DFT results

[DFT-HSE06] a-Al2O3/a-SiO2 interface with a nearby oxygen vacancy, 1.2 Å into the amorphous Al2O3 from interface 1, at a site bonded to 3 Al (remark: one site in one model; a metastable level; this method missed its lab check): E(+1/0) − E_V, with E_V of amorphous Al2O3 = 3.41 eV, trap level (+1/0) below E_C of a-Al2O3 = 2.03 eV, E(+1/0) − E_V, with E_V of amorphous SiO2 = 3.93 eV, trap level (+1/0) below E_C of a-SiO2 = 3.55 eV